First-principles data

a photodiode's simulation (drift-diffusion, with HSE06's gap and carriers and r2SCAN+rVV10's spectrum) run on BaTe₃ [P4̄2₁m, No. 113] finished: bandwidth-efficiency product = 0.00 GHz, quantum efficiency at 980 nm = 0.00 %
HSE06 run on CuCdAlTe3 [C2221] finished: highest vibration at Γ, without the longitudinal shift, in HSE06 = 324 cm⁻¹, strength of the strongest infrared line in HSE06 = 245 km/mol per formula unit, strength per volume of all the infrared lines in HSE06 = 5.83 km/mol per Å³, share of the strongest infrared line in the strength of all, in HSE06 = 23 %
r2SCAN run on Sc₂Rh₆B [Fm3̄m, No. 225] finished: formation energy = -0.8 eV per atom
Meep, on r2SCAN run on Hf3IrCu2 [P-3m1] finished: contrast of the mask's dense lines = 93.8 %, mask's difference in best focus between two pitches = 6.5 nm
r2SCAN+rVV10 run on InGaS₃ [Cmc2₁, No. 36], (0 1 0) surface finished: ionization energy = 7.1 eV
PBEsol run on Heusler Ni₂TaAl finished: shear modulus = 62 GPa, Young's modulus = 170 GPa
r2SCAN run on MgAs₂ [C2/m, No. 12] finished: magnetic moment = 0.0 μB per atom
PBEsol run on Ag₂ZnSnTe₃Se [Cm, No. 8], wavelength: 633, thickness: 10 finished: share of sunlight that a flat surface absorbs = 68 %, transmittance of daylight through a film 10 nm thick = 51 %, width of the hyperbolic range of photon energy = 0.00 eV, contrast of the reflectance between polarisations at 633 nm = 5 points, mean absorption of a small sphere in water from 400 to 700 nm = 8.0 μm² per μm³, mean absorption of a small sphere in water from 700 to 1350 nm = 4.5 μm² per μm³
r2SCAN run on ZrCo₄Al [F4̄3m, No. 216] finished: magnetic moment = 0.9 μB per atom
anisotropic Eliashberg theory in r2SCAN run on Ca2LaRh [Pnma], spin-orbit: if heavy finished: superconducting temperature by anisotropic Eliashberg theory in r2SCAN, with any correction for spin-orbit coupling = 0.0 K
Boltzmann equation in r2SCAN run on Cu₂In₂SiS₆ [Cc, No. 9] finished: share of the lattice thermal conductivity that is tunnelling between modes at 300 K by the Boltzmann equation in r2SCAN = 16.78 %, ratio of the best direction's lattice thermal conductivity to the worst's at 300 K by the Boltzmann equation in r2SCAN = 1.14, lattice thermal conductivity in its worst direction at 300 K by the Boltzmann equation in r2SCAN = 1.09 W/(m K), mean width of the phonons, as a share of their frequency, at 300 K by the Boltzmann equation in r2SCAN = 7.11 %, mean lattice thermal conductivity at 300 K by the Boltzmann equation in r2SCAN = 1.18 W/(m K)
r2SCAN+rVV10, from the optical spectrum run on TlAg₄Se₃ [P4/mmm, No. 123] finished: plasma energy of the free electrons = 1.96 eV
QSGW run on cubic perovskite SrSiO₃ finished: theoretical band gap = 7.2 eV
r2SCAN run on Zr₄N₅ [C2/m, No. 12] finished: spread of the superconducting gap over the Fermi surface in r2SCAN, with any correction for spin-orbit coupling = 72 %, London penetration depth without defects in r2SCAN, with any correction for spin-orbit coupling = 92 nm, coherence length without defects in r2SCAN, with any correction for spin-orbit coupling = 41 nm, product of λ and the phonons' mean square energy in r2SCAN, with any correction for spin-orbit coupling = 1309 meV², logarithmic mean energy of the phonons that couple in r2SCAN, with any correction for spin-orbit coupling = 34.3 meV
r2SCAN, from the Fermi surface run on Na₂Ba₂In [P4/mbm, No. 127] finished: mean plasma frequency = 1.99 eV
r2SCAN run on ZrFeSi [Pnma, No. 62], (1 0 1) surface finished: surface energy = 2.2 J/m²